Crystal & Symmetry & System & Functional & Result & observed \\
\hline
CuF2 & Pmmn & - & r2SCAN+rVV10 & crystal density 4.93 g/cc; energy above the convex hull of competing phases 77 meV per atom; cohesive energy per atom 3.75 eV atom⁻¹ & CuF2 (P21/c): density = 4.85 g/cm³, cohesive energy = 3.55 eV per atom (heats of formation) \\
LiBaInP2 & P2/m & - & DFT (PBE) & E_form -0.77 eV atom⁻¹ & - \\
monoclinic CrCsBr2Cl & Cc & transition: Néel & r2SCAN+rVV10 fit to orders & mean-field Néel temperature T_N from energy mapping 428 K; Curie–Weiss temperature ΘCW from exchange parameters fitted to magnetic orderings 302 K; magnon bandwidth from energy mapping 99 meV; spin-wave velocity (total-energy mapping) 10.0 km/s & - \\
Cs2CeI6 & Fm-3m & - & DFT (PBE) & net magnetic moment μ 0.00 Bohr magnetons per atom & - \\